DFT results

## As3Ga6N2P in P31m, No. 157
DFT (PBEsol) results
remark: doubtful: it includes the strain energy of another functional's geometry
formation energy: -0.2 eV per atom